{"compound": "T′-PdLa2O4", "system": "pressure: 8 GPa", "method": "r2SCAN+rVV10", "remark": "doubtful", "electronic density of states near the Fermi level (within about 0.2 eV) [states/eV per atom]": 0.252}
{"compound": "monoclinic VHf3O8", "space_group": "#12", "method": "DFT (PBEsol)", "formation enthalpy [eV atom⁻¹]": -3.28}
{"compound": "rhombohedral Sn5SeTe4", "space_group": "#166", "system": "+1% biaxial strain in (0001), no Poisson relaxation", "method": "DFT (PBEsol)", "mean NN distance [angstrom]": 3.116, "shortest Sn–neighbor distance in the first coordination shell [angstrom]": 3.022, "maximum first-shell Sn–neighbour separation r_max [angstrom]": 3.163}
{"compound": "TiMoH", "space_group": "Cm", "system": "-0.8% biaxial strain in the (100) plane", "method": "DFT (PBE)", "electronic density of states near the Fermi level (within about 0.2 eV) [states/eV per atom]": 0.745, "Fermi-surface average of vF [10⁵ m/s]": 3.434, "energy difference ΔE with respect to the unstrained lattice [meV/atom]": 1.565, "average in-plane stress (tensile positive) [GPa]": -2.184}